When the aqueous conversion of [SrF(H2O)7]⁺ (distorted square antiprismatic, singlet) to [SrF(H2O)6]⁺ (pentagonal bipyramidal, singlet) (balanced by liquid water) is calculated with LC-ωPBE-D3(BJ)/SMD//B3LYP-D4 with no outer waters (remark: not checked against measurements), the ΔG⦵ at 25 °C is 6.7 kJ/mol. When the aqueous conversion of [HfF(OH)2(H2O)4]⁺ (pentagonal bipyramidal, singlet) to [HfF(OH)2(H2O)5]⁺ (dodecahedral, singlet) (liquid water as the balancing species) is calculated with LC-ωPBE-D3(BJ)/SMD//B3LYP-D4 with no outer waters (remark: not checked against measurements), the ΔG⦵ at 25 °C is 28.0 kJ/mol. When the aqueous conversion of [Zn(C3H6NO2)(H2O)4]⁺ (octahedral, singlet, ligand bound by 1 amine N and 1 carboxyl O) to [Zn(C3H6NO2)(H2O)3]⁺ (trigonal bipyramidal, singlet, ligand bound by 1 amine N and 1 carboxyl O) (balanced by liquid water; ligand, in any protonation state: L-alaninate) is calculated with LC-ωPBE-D3(BJ)/SMD//B3LYP-D4 with no outer waters (remark: not checked against measurements), the ΔG⦵ at 25 °C is -0.4 kJ/mol. When the aqueous conversion of [Ti(C6H5O)(OH)3(H2O)] (distorted trigonal bipyramidal, singlet, ligand bound by 1 phenolic O) to [Ti(C6H5O)(OH)3] (tetrahedral, singlet, ligand bound by 1 phenolic O) (balanced by liquid water; ligand, in any protonation state: phenolate) is calculated with PBE0-D3(BJ)/SMD//B3LYP-D4 with no outer waters (remark: not checked against measurements), the ΔG⦵ at 25 °C is -9.0 kJ/mol. When the aqueous conversion of [MoO3(C2H4NO2)]⁻ (distorted trigonal bipyramidal, singlet, ligand bound by 1 O on N and 1 carbonyl O, protonated at amide N) to [MoO3(C2H4NO2)(H2O)]⁻ (octahedral, singlet, ligand bound by 1 O on N and 1 carbonyl O, protonated at amide N) (balanced by liquid water; ligand, in any protonation state: acetohydroxamate) is calculated with r2SCAN-D4/SMD//B3LYP-D4 with no outer waters (remark: not checked against measurements), the ΔG⦵ at 25 °C is 12.0 kJ/mol. We ran LC-ωPBE-D3(BJ)/SMD//B3LYP-D4 with no outer waters on the aqueous conversion of [Zr(NO3)(OH)3(H2O)2] (distorted octahedral, singlet, ligand bound by 1 O) to [Zr(NO3)(OH)3(H2O)] (octahedral, singlet, ligand bound by 2 O) (balanced by liquid water; ligand, in any protonation state: nitrate) (remark: not checked against measurements) and found that its ΔG⦵ at 25 °C is -1.3 kJ/mol. We ran ωB97M-V/SMD//B3LYP-D4 with 12 explicit outer waters and a learned potential's vibrations on the aqueous conversion of [CoCl3(OH)(H2O)2]⁻ (octahedral, singlet) to [CoCl3(OH)]⁻ (tetrahedral, quintet) (liquid water as the balancing species) (remark: not checked against measurements; unsure by about 10 kJ/mol) and found that its ΔG⦵ at 25 °C is 13.0 kJ/mol. When the aqueous conversion of [Ru(C5H8NO2)(H2O)4]²⁺ (octahedral, doublet, ligand bound by 1 amine N and 1 carboxyl O) to [Ru(C5H9NO2)(OH)(H2O)4]²⁺ (octahedral, doublet, ligand bound by 1 carboxyl O, protonated at amine N) (balanced by liquid water; ligand, in any protonation state: L-prolinate) is calculated with LC-ωPBE-D3(BJ)/SMD//B3LYP-D4 with no outer waters (remark: not checked against measurements), the ΔG⦵ at 25 °C is 22.6 kJ/mol. We ran r2SCAN-D4/SMD//B3LYP-D4 with no outer waters on the aqueous conversion of [Co(C3H4N2)(OH)(H2O)4]⁺ (octahedral, quartet, ligand bound by 1 ring N, protonated at ring N) to [Co(C3H3N2)(H2O)5]⁺ (octahedral, quartet, ligand bound by 1 ring N) (balanced by liquid water; ligand, in any protonation state: pyrazole) (remark: not checked against measurements) and found that its ΔG⦵ at 25 °C is 9.8 kJ/mol. When the aqueous conversion of [Ni(C7H5O2)(H2O)5]⁺ (octahedral, triplet, ligand bound by 1 carboxyl O) to [Ni(C7H5O2)(H2O)4]⁺ (octahedral, triplet, ligand bound by 2 carboxyl O) (balanced by liquid water; ligand, in any protonation state: benzoate) is calculated with LC-ωPBE-D3(BJ)/SMD//B3LYP-D4 with no outer waters (remark: not checked against measurements), the ΔG⦵ at 25 °C is 4.4 kJ/mol. When the aqueous conversion of [Cu(C4H5NO4)(H2O)]⁻ (T-shaped, singlet, ligand bound by 1 amine N and 1 carboxyl O) to [Cu(C4H6NO4)(OH)]⁻ (linear, singlet, ligand bound by 1 amine N, protonated at carboxyl O) (balanced by liquid water; ligand, in any protonation state: L-aspartate) is calculated with r2SCAN-D4/SMD//B3LYP-D4 with no outer waters (remark: not checked against measurements), the ΔG⦵ at 25 °C is -1.9 kJ/mol. We ran LC-ωPBE-D3(BJ)/SMD//B3LYP-D4 with no outer waters on the aqueous conversion of [HfCl4(H2O)2] (octahedral, singlet) to [HfCl4(H2O)4] (dodecahedral, singlet) (balanced by liquid water) (remark: not checked against measurements) and found that its ΔG⦵ at 25 °C is 40.8 kJ/mol.